DFT results

- MgZnGa2Al2O8 (space group Imm2, No. 44): DFT (PBEsol) mean interatomic distance between magnesium and its 4 nearest neighbouring atoms 1.960 Å
- Sr2Ca2MgCdP4 (space group Cm, No. 8): r2SCAN meta-GGA mean interatomic distance between magnesium and its 4 nearest neighbouring atoms 2.605 Å, mean interatomic distance between cadmium and its 4 nearest neighbouring atoms 2.660 Å
- MgBeHg8S4Se6 (space group C2, No. 5): r2SCAN meta-GGA mean interatomic distance between magnesium and its 4 nearest neighbouring atoms 2.599 Å, mean interatomic distance between beryllium and its 4 nearest neighbouring atoms 2.272 Å
- MgCd3Ti4N8 (space group P1, No. 1): HSE06 hybrid DFT mean interatomic distance between magnesium and its 4 nearest neighbouring atoms 2.128 Å
- NaMg2AlSeS3 (space group Cm): DFT (PBEsol) mean interatomic distance between magnesium and its 4 nearest neighbouring atoms 2.493 Å
- MgInSiN3 (space group Cc, No. 9): DFT (PBEsol) mean interatomic distance between magnesium and its 4 nearest neighbouring atoms 2.095 Å
- Mg2Zn4S5Se (space group P1): HSE06 hybrid DFT mean interatomic distance between magnesium and its 4 nearest neighbouring atoms 2.459 Å
- Mg3Cd2HgTe6 (space group Cm, No. 8): HSE06 hybrid DFT mean interatomic distance between magnesium and its 4 nearest neighbouring atoms 2.801 Å
- CdMg5Te6 (space group Cm, No. 8): r2SCAN meta-GGA mean interatomic distance between magnesium and its 4 nearest neighbouring atoms 2.798 Å
- Mg2Zn6SeSTe6 (space group Cm, No. 8): HSE06 hybrid DFT mean interatomic distance between magnesium and its 4 nearest neighbouring atoms 2.629 Å
- Mg2Ge2P3Sb (space group C2, No. 5): r2SCAN meta-GGA mean interatomic distance between magnesium and its 4 nearest neighbouring atoms 2.610 Å
- MgCd3HgSeTe4 (space group P1, No. 1): r2SCAN meta-GGA mean interatomic distance between magnesium and its 4 nearest neighbouring atoms 2.741 Å